Compound  Symmetry  System  Functional  Remark  Result  experimental value
AuSn2  Fm-3m  (111) surface, 15.4 Å film  r2SCAN+SOC  -  work function 4.21 eV  -
PdAu3  -  thin film exposing the (111) face, ~9 Å thick, outermost Au replaced by Cu  vdW-DF-cx  -  work function 4.69 eV  -
Th2Ag  I4/mcm  (101) facet, 9.1 Å thick layer  r²SCAN  -  surface energy 1.26 J/m2  -
As2O3  Fdd2  isolated sheet, layer count 2  r2SCAN+D3(BJ)  -  calculated band gap 4.19 eV  bulk As2O3 (monoclinic, P21/c): band gap = 4.0 eV
Li6Hf2O7  C2/c  vanadium-for-hafnium substitution, on 1 of 4 sublattice sites  HSE  doubtful  calculated widest gap near the Fermi level 3.036 eV  -
Sn2SiGeO8  Pm  -  mBJ  -  mean electron effective mass 0.29 m_e  -
Al3V3C4O4  Pm  fluorine-for-oxygen substitution (F_O) (next to 3 V), 25% F-doped  r²SCAN  -  density of states within about 0.4 eV of the Fermi level 0.168 states/eV per atom; spin polarisation near the Fermi level 53.26 %; net spin moment of the cell 3.238 μB; largest spin moment on one atom 1.400 μB  -
delafossite PdCoO2  R-3m  N substituting for O, 12.5% N  WC  -  density of states within about 0.4 eV of the Fermi level 0.552 states/eV per atom  -
Ga4TeSe2S  P3m1  mercury-for-gallium substitution (Hg_Ga) (site 1 of 4), on 1 of 16 sublattice sites  PBE+D3(BJ)  -  lattice constant a 3.848 Å; lattice constant c 15.66 Å; mean distance from the doped site to its 4 nearest neighbours 2.626 Å; change in volume per atom 0.017 %  -
Zn5CdSe3Te3  P31m  -  Stillinger-Weber (force field)  -  bulk modulus 68 GPa  -
AuSbTe2  R3m  (11-20) surface, 8.3 Å film  RPBE  -  density of states within about 0.2 eV of the Fermi level 0.577 states/eV per atom  -
Ti2WSi6  C222  (001) facet, 19.4 Å thick layer  GGA-PBEsol  -  calculated band gap 0.00 eV  -
TiTaO4  I41md  -  r²SCAN  -  density of states within about 0.4 eV of the Fermi level 0.208 states/eV per atom; spin polarisation near the Fermi level 79.30 %; largest spin moment on one atom 0.625 μB  -
YAl3N4  P3m1  S substituting for N (site 2 of 4), 1 in 16  GGA-PBE  -  lattice constant a 3.322 Å; lattice constant c 10.78 Å; mean distance from the doped site to its 4 nearest neighbours 2.288 Å; change in volume per atom 4.164 %  -
SrAl4  I4/mmm  (100) facet, 8.8 Å thick layer  GGA-PBEsol  -  surface energy 0.91 J/m2  -
Al2TeSe  R3m  neutral Al vacancy (next to 1 Al and 3 Te), 52-atom cell, from the pure elements  PET-OMat-S+D3(BJ) (machine-learned potential)  -  formation energy 1.45 eV  -
Y4CdAs4S  R3m  -  GGA-PBE  -  volume 32.6 Å³/atom  -
rutile TiO2  -  neutral titanium monovacancy (V_Ti), supercell of 24 atoms  r²SCAN  doubtful  net spin moment of the cell 4 μB  -
TiCrC2  R-3m  (11-20) facet, 7.3 Å thick layer  GGA-PBEsol  doubtful  surface energy 3.14 J/m2  -
TaMoS4  P-3m1  neutral sulfur monovacancy (V_S) (site 1 of 4), 36-atom cell, chemical potentials of the pure elements  PBE+D3(BJ)  -  formation energy 3.22 eV  -
TiW  Cmmm  -  GGA-PBE  -  density of states within about 0.2 eV of the Fermi level 1.351 states/eV per atom; mean Fermi velocity 4.164 10⁵ m/s  -
K2Ag2SeTe  P4mm  neutral interstitial silver (Ag_i), 24-atom cell, chemical potentials of the pure elements  GGA-PBE  doubtful: it includes the strain energy of another functional's geometry  formation energy 2.19 eV  -
WMoSi4  Cmme  -  DFT-LDA  -  density of states within about 0.4 eV of the Fermi level 0.126 states/eV per atom  -
NbMoSe2Te2  P3m1  Al substituting for Mo, 1 in 4  rev-vdW-DF2  -  substitution energy 1.66 eV  -
AgCuAl2  R3m  Au substituting for Cu, 25% Au  r²SCAN  -  density of states within about 0.4 eV of the Fermi level 0.287 states/eV per atom  -
BN  P-6m2  sheet, 3 layers  HSE  -  ionization energy 6.54 eV  -
ZrTiNbN3  Imm2  -  r²SCAN  -  formation energy -1.65 eV/atom  -
Ga4TeSeS2  -  isolated sheet  WC  -  ionization energy 5.65 eV  -
ordered RuGa0.5Al0.5  P4/mmm  (110) facet, 4.2 Å thick layer  GGA-PBEsol  -  mean distance to the nearest neighbour 2.573 Å; distance between the film's outermost nuclei 2.703 Å; shortest distance between two atoms 2.557 Å  -
HgSO4  Pmn21  (100) surface, 13.1 Å film  HSEsol  -  calculated smallest direct gap 3.636 eV  -
SnGe3Te4  Cm  (010) surface, 6.3 Å film  HSE  -  ionization energy 4.85 eV  -
BiSbSeTe2  R3m  isolated sheet, number of layers: 1  r2SCAN+D3(BJ)  -  formation energy -0.21 eV/atom  -